DFT-r2SCAN run on hexagonal Mg₂Sn₃O₈ (magnesium tin oxide) (P6₃mc), at 600 K finished: cubic forces at classical thermal displacements percent of harmonic = 21, four phonon percent of heat carrying phonons scattering = 6, tunnelling percent of conductivity = 10